Computed values

non-crystalline In-Zn oxide of metal composition In:Zn = 5:1, In atom (neighbours O at 2.11, 2.14, 2.17, 2.17 and 2.30 Å; nearest metal Zn at 3.00 Å; 2.15 Å from the defect) at an O vacancy (charge +2; the missing O was bonded to 4 In; nearest metals In at 2.1 Å, In at 2.2 Å, In at 2.4 Å, In at 2.8 Å and In at 3.6 Å) / LAK ΔSCF on r²SCAN geometries (remark: not checked against measurements; a learned potential made the glass; without the cell's charged background, about 0.2 eV higher per unit of positive charge) / ΔBE(In 3d) relative to the In mean in the defect-free film: 0.54 eV
Ne + Mg system (two neutral atoms in free space), lowest electronic state found, relative to the separated-atom limit / scalar-relativistic Hartree-Fock (remark: not checked against measurements) / pair potential V(r) at r = 0.8 Å: 92.14 eV / pair potential V(r) at r = 0.9 Å: 55.27 eV / pair potential V(r) at r = 1 Å: 33.18 eV / pair potential V(r) at r = 1.1 Å: 20.14 eV / pair potential V(r) at r = 1.2 Å: 12.44 eV / pair potential V(r) at r = 1.3 Å: 7.874 eV
zinc-blende GaP (space group F-43m), Ge on Ga's site, charge +1, no free-carrier scattering, 1e20 defects/cm³, 300 K, relaxation-time approximation / PBEsol (partly with r²SCAN force constants) + T-matrix and Boltzmann transport (remark: the same calculation in r2SCAN missed its lab check on dopants that give free carriers; the defect's scattering is probably a little low) / phonon frequency at 50% cumulative lattice thermal conductivity: 1.9 THz / phonon mean free path at 50% cumulative thermal conductivity: 740 nm
clean (0001) surface of ruthenium, reaction Hf(NO3)4 → Hf(NO3)4* (between the inhibitors) at a full inhibitor layer of acetylacetone (enol) (bound by Hacac → C5H7O2* + ½ H2; 2.5 per nm²), A = 1.57 nm² per cell / r²SCAN+rVV10 (remark: not checked against measurements; the inhibitors move aside, over an unknown barrier; the top may be a constrained point on the way into the layer) / transition-state energy relative to the separated reactants: -0.37 eV
a-Ta2O5 with an OH site density of 4.7 sites/nm², reaction MoCl5 → MoCl4* + Cl* at a full inhibitor layer of acetylacetone (enol) (bound by Hacac + OH* → C5H7O2* + H2O; 3.1 per nm²), less one molecule per cell,, A = 1.27 nm², P = 10 Pa / transition-state theory on optB88-vdW//r²SCAN+rVV10 (remark: not checked against measurements; from a constrained structure, not a true saddle; one patch of a glass that a learned potential made; the reference layer relaxed to a lower form; the slab has a lower form; with estimated vibrations) / log10 of the forward rate constant from the adsorbed state (s⁻¹) at 400 °C: 8.8
amorphous In2O3, O atom (of a hydroxyl; neighbours In at 2.20 Å (which has 5 O), In at 2.24 Å (6 O), In at 2.35 Å (6 O); H at 0.990 Å; 0.99 Å from the defect) at interstitial H (charge -1; as a hydroxyl; nearest metals In at 2.6 Å, In at 2.7 Å, In at 2.8 Å, In at 2.9 Å and In at 3.0 Å) / r²SCAN ΔSCF (remark: a learned potential made the glass; metals trap two of the electrons, and in HSE06 such forms are almost never as stable as charge +1; includes a lasting rearrangement of the glass; without the cell's charged background, about 0.2 eV higher per unit of positive charge) / ΔBE(O 1s) relative to the O mean in the defect-free film: 1.46 eV
the reaction CH2C* → CHC* + H* on N/Ti-terminated TiN(100) / harmonic transition-state theory on r²SCAN+rVV10//rev-vdW-DF2 (remark: the same calculation in rev-vdW-DF2 missed its lab check on barriers) / base-10 logarithm of the forward reaction rate constant in s⁻¹ at 200 °C: -0.4 / base-10 logarithm of the forward reaction rate constant in s⁻¹ at 300 °C: 2.1 / base-10 logarithm of the forward reaction rate constant in s⁻¹ at 400 °C: 3.9 / log10 of the reverse reaction rate per site in s⁻¹ at unit coverages and 300 °C: 6.3
one additional N atom incorporated in an amorphous Ta2N matrix, in one cell, at the most stable site, with nearby atoms Ta 2.10, Ta 2.11, Ta 2.15, Ta 2.17, Ta 2.20, Ta 2.22 Å away / r²SCAN (remark: a learned potential made the glass) / N vibrational frequency (frozen host, lowest of three modes): 557 cm⁻¹ / ν_2 of N (fixed host, ν_1 ≤ ν_2 ≤ ν_3): 575 cm⁻¹ / highest of the three normal-mode frequencies of nitrogen in a rigid host: 680 cm⁻¹
dissociation of adsorbed CO into C* and O* on Mo(111) / rev-vdW-DF2 (remark: not checked against measurements) / Δ_rE for separately adsorbed species: -0.90 eV
beta-silicon nitride, Si vacancy defect, total magnetic moment 1 μB for q = -3 and 0 μB for q = -4 / DD-r²SCAN (remark: an unsure charge correction; such values missed their lab check) / vertical emission energy for radiative electron capture at charge state -3: 2.05 eV / vertical optical ionization energy, electron to the conduction band, initial charge state -4: 3.84 eV / classical (Franck-Condon) emission energy for radiative hole capture at charge -4: 3.11 eV / vertical hole photoionization energy of the defect in charge state -3: 4.90 eV
MgGa (space group I41/a), r2SCAN structure / HSE06 / Fermi velocity averaged over the Fermi surface: 9.15 ×10⁵ m/s
amorphous multicomponent oxide with In, Ga and Zn cations in a mole ratio of 1:3:2, Zn atom (bonded to 4 O; 2.85 Å from the defect) at an O vacancy holding one H (charge +1; as H on metal; the missing O was bonded to 2 Ga and 1 Zn; nearest metals Ga at 2.0 Å, Ga at 2.0 Å, Zn at 2.9 Å, Ga at 3.2 Å and Ga at 3.3 Å) / HSE06 on r²SCAN geometries (remark: such values missed their lab check; a learned potential made the glass) / QCC C_Q for Zn-67: 37.1 MHz
InGaZnO4 (amorphous, quench rate = 270 K/ps), O atom (bonded to 3 In; 2.09 Å from the defect) at an O vacancy holding two H (charge +2; as one H on metal and a hydroxyl; the missing O was bonded to 1 In, 1 Ga and 2 Zn; nearest metals Ga at 1.8 Å, Zn at 2.1 Å, In at 2.3 Å, Zn at 2.5 Å and Zn at 3.3 Å) / LAK on r²SCAN geometries (remark: such values missed their lab check; a learned potential made the glass) / ¹⁷O NMR quadrupolar coupling parameter C_Q: 4.03 MHz
amorphous multicomponent oxide with In, Ga and Zn cations in a mole ratio of 5:1:3, Zn atom (with a share of the trapped electrons; neighbours O at 1.97, 2.02 and 2.04 Å; nearest metal Zn at 2.51 Å; 1.67 Å from the defect) at an O vacancy (charge 0; the missing O was bonded to 2 In and 2 Zn; nearest metals Zn at 1.7 Å, Zn at 1.8 Å, In at 2.4 Å, In at 2.7 Å and Zn at 2.7 Å) / r²SCAN (remark: such values missed their lab check; a learned potential made the glass) / QCC C_Q for Zn-67: -10.4 MHz / EFG asymmetry parameter η: 0.17
bare CoSi2(111) with the surface stacking sequence Si/Co/Si, H2 adsorbed, A = 1.10 nm², P = 10 Pa / transition-state theory on rev-vdW-DF2//r²SCAN+rVV10 (remark: not checked against measurements) / log10 θ_eq of the intact molecule at 250 °C, neglecting reactions: -6.0
Li2CdGe (space group Fm-3m) / r²SCAN (remark: the lattice has imaginary phonons at 295 K in one or more functionals) / a-axis length: 6.383 Å